Computed values

Formula; Case; Theory; Remark; σ_Ef at the most stable site, over samples, q = +1 [eV]; std. dev. over samples of E_form at the lowest-energy site (charge -1, hydride sites only at charge -1) [eV]
interstitial H in amorphous Ga-Zn oxide (Ga:Zn = 1:5); Fermi level at the conduction band minimum, against ½H2; HSE06; "a learned potential made the glass; not checked against measurements"; 0.13; 0.30